Calculated properties

Compound	System	Method	Remark	Reaction energy of the ligand's uptake [eV]
GaF₃ in amorphous form	reaction Ga* + F* + Hacac(g) → Ga(acac)* + HF(g) at a top Ga atom (originally bonded to 5 F), 1.39 nm^2 surface supercell	HSE06-D3(BJ)//r²SCAN+rVV10	not checked against measurements; one site of one small amorphous model	-0.95